RbGa7 (space group R-3m, No. 166) / r2SCAN / mean Bader atomic volume of rubidium 28.3 Å³ / mean Bader atomic volume of gallium 21.6 Å³